Compound	Symmetry	Method	Average Bader volume per V atom [Å^3]	Average Bader volume per Mo atom [Å^3]	Average Bader volume per Cr atom [Å^3]
V₆Mo₃Cr	P2₁/m, No. 11	r2SCAN	11.6	18.2	14.4